Computed values

Cs2Li4PSb (space group Pmm2); HSEsol+SOC; bulk modulus B0: 20 GPa
Cd4ZnS4Se (space group R3m); PET-MAD-S 1.6 (machine-learned potential); bulk modulus B0: 60 GPa
Ti3InO (space group Cmmm); DFT (PBEsol); bulk modulus B0: 138 GPa
ScGaAlN3 (space group Imm2); PET-OMAD-S (machine-learned potential); bulk modulus B0: 219 GPa
PdSnSe3 (space group C2/m); rVV10; bulk modulus B0: 31 GPa
W2TaMo3 (space group P4mm); EAM (force field); bulk modulus B0: 272 GPa
Ti2S (space group P-3m1); r2SCAN meta-GGA; bulk modulus B0: 132 GPa
In2Al2AsBi3 (space group P-4m2); PET-OMAD-S (machine-learned potential); bulk modulus B0: 43 GPa
TiRu2PtAl2 (space group Cmmm); DFT (PBEsol); bulk modulus B0: 223 GPa
Al2SiS (space group I-42d); DFT (PBEsol); bulk modulus B0: 69 GPa
ZrNbAl (space group P63/mmc); HSEsol; bulk modulus B0: 145 GPa
La3InCu4O8 (space group R-3m); DFT (PBEsol); bulk modulus B0: 114 GPa